DFT results

We ran r2SCAN+rVV10 on the (0001) face of LiPt2 (R-3m) and found that its surface energy is 0.88 J/m2.